Computed values

## Sr3Ge2Sb4 (Pc)
r2SCANh results
calculated energy gap: 1.16 eV